Simulation summary

With r²SCAN+rVV10, we obtain for a free-standing (001) film of 8 cation layers cut from polar orthorhombic (Pca21) ZrO2 (polar axis c, bare, faces named by its polarization as cut) (remark: not checked against measurements; the film left that phase as it relaxed, and what it became depends on the search) a mean bond length in cation layer 1 (counted from the polarization's positive face) of 2.065 Å, a mean bond length in cation layer 2 (counted from the polarization's positive face) of 2.126 Å, a mean bond length in cation layer 3 (counted from the polarization's positive face) of 2.137 Å, a mean bond length in cation layer 4 (counted from the polarization's positive face) of 2.139 Å, a mean bond length in cation layer 5 (counted from the polarization's positive face) of 2.139 Å and a mean bond length in cation layer 6 (counted from the polarization's positive face) of 2.135 Å. With r²SCAN+rVV10, we obtain for an isolated slab with 7 metal-atom layers built from bulk antipolar Pbca HfO₂ in the (210) orientation (Miller indices referred to a 10.0 × 5.2 × 5.0 Å cell, clean surface) (remark: not checked against measurements) a mean bond length in cation layer 1 (counted from the face with the higher vacuum level) of 2.039 Å, a mean bond length in cation layer 2 (counted from the face with the higher vacuum level) of 2.135 Å, a mean bond length in cation layer 3 (counted from the face with the higher vacuum level) of 2.133 Å, a mean bond length in cation layer 4 (counted from the face with the higher vacuum level) of 2.133 Å, a mean bond length in cation layer 5 (counted from the face with the higher vacuum level) of 2.128 Å and a mean bond length in cation layer 6 (counted from the face with the higher vacuum level) of 2.128 Å. With r²SCAN+rVV10, we obtain for a free-standing (111) film of 5 cation layers cut from monoclinic (P21/c) Hf0.5Zr0.5O2 (Hf and Zr in alternate planes, with 2 × (O replaced by NH) on each face per 49 Å² cell) (remark: not checked against measurements) a mean bond length in cation layer 1 (counted from the surface, mean of both faces) of 2.128 Å, a mean bond length in cation layer 2 (counted from the surface, mean of both faces) of 2.135 Å and a mean bond length in cation layer 3 (counted from the surface, mean of both faces) of 2.132 Å.